Calculations on Ba6InSi2 (space group Immm) with DFT-r2SCAN yield a minimum Si–Si interatomic distance of 2.46 Å, a first-neighbor distance r(Ba–Si) of 3.29 Å and a first-neighbor distance r(Ba–In) of 3.61 Å.
With r²SCAN+rVV10, we obtain for Ca$_{11}$Zn$_{6}$Sb$_{12}$ (space group C2/m) a hull distance of 0.0 meV/atom, a cohesive energy E$_{c}$ of 3.26 eV per atom, a mass density of 4.85 g/cc and a SOC-corrected formation energy of -0.919 eV per atom.
Calculations on cubic copper nitride with DFT-r2SCAN yield an avg. Bader vol. (Cu) of 15.1 Å³ and an avg. Bader vol. (N) of 9.1 Å³.
Calculations on TiPd6Au5 (space group Cmmm) with DFT-r2SCAN yield a calculated electronic band gap E$_{g}$ with SOC included of 0.00 eV.